{"compound": "W atom at the [1-210]-axis symmetric tilt grain boundary on the (10-12) plane of hcp Ru", "system": "one solute atom per 0.69 nm²", "method": "DFT-r2SCAN", "remark": "not checked against measurements", "free surface segregation energy E_seg (bulk Ru substitutional reference, most stable site on either fracture surface, exothermic negative) [eV]": -0.37}